First-principles data

crystal & symmetry & method & lattice constant a [Å] & density [g/cm³] & mean distance to the nearest neighbour [Å] & measured \\
\hline
Cs$_2$S & Fm$\bar{3}$m, no. 225 & DFT-r2SCAN & 8.168 & 3.631 & 3.537 & Cs2S (Pnma): density 4.15 g/cm³ (pycnometric) \\